Simulation summary

formula; case; method; remark; result
a single Au adatom on TiN(111), with a full layer of O in the places of the next N; -; r²SCAN+rVV10; "the adatom is metastable, as it's lower once it enters or rearranges the surface; an idealized termination"; "nearest-neighbour distance to O at the preferred adsorption site 2.11 angstrom; height above the topmost atom of the clean surface at the most stable adsorption site 2.17 angstrom; Bader charge at the preferred adsorption site 0.23 e; adatom local spin magnetic moment, magnitude, by Hirshfeld analysis at the energetically most favorable site 0.44 μB"
dissociation of adsorbed CH3CH2CH2CH2 into CH3CH2CH2CH* and H* on Al-terminated Al3Ti(110); -; RPBE//rev-vdW-DF2; not checked against measurements; ΔE_rxn (species adsorbed separately) 0.55 eV
the reaction NH3* → NH2* + H* on Mo(110) precovered with 10.7 F per nm²; 1.12 nm² cell; optB88-vdW//rev-vdW-DF2; "the same calculation in rev-vdW-DF2 missed its lab check on clean surfaces' barriers; the layer has a lower arrangement that the search missed; the barrier may be too high, as the path starts above the reactants' lowest state"; "activation energy from the adsorbed reactant 1.00 eV; reverse E_a relative to isolated adsorbed products 1.42 eV; coverage-induced shift of the transition-state energy from its clean-surface value, both relative to the gas phase 0.00 eV"
the gas-phase reaction Sn(OH)3 → Sn(OH)2 + OH; -; a collision-limit estimate on ωB97M-V//PBE0-D3(BJ); not checked against measurements; "upper limit of log10 k∞ (k∞ in s⁻¹) at 200 °C -2.9; upper limit of log10 k∞ (k∞ in s⁻¹) at 300 °C 0.5; upper limit of log10 k∞ (k∞ in s⁻¹) at 400 °C 2.9"